Calculated properties

compound  system  method  Bader charge of one O atom 2.8 Å from the defect center [e]  Bader charge of one Si atom 2.9 Å from the defect center [e]  Bader charge of one O atom 3.1 Å from the defect center [e]  Bader charge of one O atom 3.4 Å from the defect center [e]  Bader charge of one O atom 3.5 Å from the defect center [e]  Bader charge of one Si atom 3.5 Å from the defect center [e]
low quartz (O2Si)  C at the Si position paired with F at the O position, charge state -1  r2SCAN meta-GGA  -1.61  3.23  -1.61  -1.61  -1.61  3.24